Computed values

| crystal | symmetry | case | theory | remark | result | observed |
|---|---|---|---|---|---|---|
| Ba3Bi2O8 | R-3m, No. 166 | - | DD-RSH-CAM with spin-orbit coupling | - | calculated band gap 4.4 eV | - |
| Tl2SiSe3 | P-1 | - | hybrid DFT (HSE06) | - | calculated least direct gap 2.20 eV; calculated band gap with spin-orbit coupling 1.96 eV | Tl2SiSe3 (phase not stated): band gap 2.1 eV |
| DyZnSn | P6_3/mmc, No. 194 | - | DFT (r2SCAN) | - | formation energy -0.7 eV/atom | - |
| alpha-PbAlO(BO3) | - | face: (0 1 2) | a search for surface states (r2SCAN) | - | calculated part of the gap that surface states fill 0.01 eV; calculated reach of filled surface states into the gap 0.00 eV; calculated reach of empty surface states into the gap 0.01 eV | - |
| BaGaAlS4 | P4/nbm | - | r2SCAN+rVV10 | - | energy of the cheapest swap of two unlike atoms -0.06 eV | - |
| Ba5Sb2O2 | C2/m, No. 12 | - | r2SCAN, without spin-orbit coupling, over all directions | - | electron effective mass 0.99 m_e | - |
| double perovskite lanthanum magnesium titanate | - | - | DFT (r2SCAN) | - | hole self-trapping energy 0.385 eV; depth of the self-trapped hole's level 1.39 eV | - |
| Ca2ZnAs2 | Cmc2_1, No. 36 | (001) slab | DFT (r2SCAN) | may be polar | surface energy 0.9 J/m2 | - |
| Zr2N | I41/amd | (100) surface, slab: large | BEEF-vdW, on RPBE's structures | - | adsorption energy of H by BEEF-vdW -0.79 eV | - |
| In2BiSe | I4_1/amd, No. 141 | - | r2SCAN+rVV10 | - | bulk modulus 56 GPa | - |
| ThTaN3 | Pnma | (121) surface | DFT (r2SCAN) | - | surface energy 1.5 J/m2 | - |
| Co2Ni7 | P-31m, No. 162 | - | DFT (r2SCAN) | - | formation energy 0.0 eV/atom | - |